rhombohedral ZnAlSbTe [R3m], F dopant on a Te site, under the most favorable growth conditions for the defect
functional: r2SCAN+rVV10 with HSE06 band edges
formation energy with the Fermi level at midgap: 2.55 eV

Ba3S4I2 [C2/c]
functional: r2SCAN+rVV10 with HSE06 band edges
remark: only lower bounds
p-type pinning level above the valence band edge: -0.22 eV
depth of the n-type pinning level below E_C: 1.26 eV

monoclinic zirconium oxide, pair made of a Si dopant on a Zr site and an interstitial F atom
functional: PBE0
remark: Si_Zr–F_i(+1) can rearrange into a lower defect; Si_Zr–F_i can rearrange into a lower defect; the host may rearrange around Si_Zr–F_i(+1); the host may rearrange around F_i(0); F_i can rearrange into a lower defect
binding energy E_b (positive means attraction) for (Si(Zr)–F(i))⁺ from Si(Zr)⁺ + F(i)⁰: 0.49 eV

(001) tetragonal intermetallic Zr2Ni2GaBi surface [I-42d], outermost layer a half layer of Ni, subsurface Zr
functional: r2SCAN
surface energy: 1.91 J m⁻²